| Compound | System | Theory | Remark | Result |
|---|---|---|---|---|
| dissociative electron capture by gaseous NiCl(NH2) to give Ni(NH2)⁻ and atomic chlorine | - | B2GP-PLYP-D3(BJ)//ωB97X-D3(BJ) | not checked against measurements; a ground state's spin is unsure | thermochemical threshold energy at 0 K 3.61 eV |
| Co(cyclo[CCHCHCHCH])* → Co* + cyclo[CCHCHCHCH]* on Al/Co-terminated CoAl(110) | - | harmonic transition-state theory on RPBE//rev-vdW-DF2 | may include the slab's own magnetism; the program warned about an electronic state; the saddle has no imaginary mode on a rigid slab | log10 of the backward rate constant in s⁻¹ (300 °C, per site at unit coverages) 11.5 |
| GaN | defect pair of a substitutional fluorine impurity at the nitrogen site and a vacant gallium site (FN–VGa), net spin moment: 2 μB for charge +1, 1 μB for charge 0 | DD-r²SCAN | the spin is unsure | transition level above valence band (+1/0) 1.40 eV; transition level below conduction band (+1/0) 2.29 eV |
| gas-phase reaction Si(NMe2)3(OtBu) → Si(NMe2)2(OtBu) + NMe2 | - | a collision-limit estimate on ωB97M(2)//PBE0-D3(BJ) | not checked against measurements | log10 of an upper bound on the high-pressure rate constant in s⁻¹ (200 °C) -25.7; log10 of an upper bound on the high-pressure rate constant in s⁻¹ (300 °C) -17.6; log10 of an upper bound on the high-pressure rate constant in s⁻¹ (400 °C) -12.0 |